Experiment gives FeSi (P213) a formation enthalpy of -78.9 kJ/mol (298 K).
Task: estimate the BLYP result for B20 iron monosilicide.
Answer: ΔE$_{f}$ -0.2 eV/atom